Calculated properties

We ran PBEsol on the band of the Zr-O stretch of O bonded to two Hf and Zr (mixed with the skeletal bend at Hf bonded to Cl and six O; one mode per cell) at the reacting site after the step O-H* + ZrCl4 → O-ZrCl3* + HCl on hydroxylated monoclinic HfO2(-111), with 2.3 terminal OH and 2.3 bridging OH per nm² (1.3 nm² cell) (remark: not checked against measurements; the product may have lower forms) and found that its IR band intensity per simulation cell (electric field along the surface normal) is 96 km/mol.
When the band of the Si-N stretch of N bonded to two C and Si (mixed with the N-C stretch of CH3 bonded to N; one mode per cell) at the reacting site after the step Hf(NEtMe)4 → Hf(NEtMe)3* + NEtMe* on clean Si(100)-p(2×2) with buckled dimers (1.2 nm² cell) is calculated with r2SCAN+rVV10 (remark: not checked against measurements; the product may have lower forms), the IR band intensity per simulation cell (electric field along the surface normal) is 3.1 km/mol.
When the band of the O-H stretch of hydrogen-bonded OH bonded to Sn (one mode per cell) at the reacting site after the step O-SnMe3* + H2O → O-SnMe2(OH)* + CH4 (earlier: SnMe4 binds at O-H and loses Me as CH4) on amorphous InGaZnO₄ with 6.9 OH/nm² (1.2 nm² cell) is calculated with PBEsol (remark: not checked against measurements; one small patch, and a learned potential made the glass; another conformer than in r2SCAN+rVV10; the product may have lower forms), the IR band intensity per simulation cell (electric field along the surface normal) is 19 km/mol.
We ran PBEsol on the band of the antisymmetric Si-N stretch of NH bonded to two Si (one mode per cell) at the reacting site before the step N-H* + Hf(NEtMe)4 → N-Hf(NEtMe)3* + HNEtMe on β-phase Si₃N₄ (0001) surface with areal densities of 6.0 NH₂/nm² and 6.0 NH/nm² (1.5 nm² cell) (remark: not checked against measurements; less sure, as it couples to atoms that were held; rough, from few k-points) and found that its IR band intensity per simulation cell (sum over both field directions parallel to the surface) is 450 km/mol.
When the band of the Si-O stretch of OH bonded to Si (mixed with the bend of OH bonded to Si; motion of the slab's own bonds; the higher in wavenumber of 2 such; one mode per cell) at the reacting site before the step O-H* + SiMe2(NMe2)2 → O-SiMe(NMe2)2* + CH4 on amorphous SiO2 with 4.1 OH per nm² (1.5 nm² cell) is calculated with r2SCAN+rVV10 (remark: not checked against measurements; one small patch, and a learned potential made the glass), the IR band intensity per simulation cell (electric field along the surface normal) is 1.9 km/mol.
When the band of the antisymmetric Pt-O stretch of O bonded to three Pt (2 modes per cell) at the reacting site after the step MoO2Cl2 → MoOCl2* + O* on pristine Pt(111) slab (1.1 nm² cell) is calculated with PBEsol (remark: not checked against measurements; the product may have lower forms), the IR band intensity per simulation cell (electric field along the surface normal) is 0.0 km/mol.
We ran r2SCAN+rVV10 on the band of the symmetric Mo-O stretch of O bonded to three Mo (one mode per cell) at the reacting site after the step OMe* → O* + CH3* (earlier: OMe is adsorbed alone) on pristine Mo(110) slab (1.1 nm² cell) (remark: not checked against measurements; the product may have lower forms) and found that its IR band intensity per simulation cell (electric field along the surface normal) is 4.3 km/mol.
When the band of the rock of CH3 bonded to N (the highest in wavenumber of 3 such; one mode per cell) at the reacting site after the step SiMe3(NMe2) → SiMe3* + NMe2* on pristine Cu(111) slab (0.9 nm² cell) is calculated with PBEsol (remark: not checked against measurements; the product may have lower forms), the IR band intensity per simulation cell (electric field along the surface normal) is 1.4 km/mol.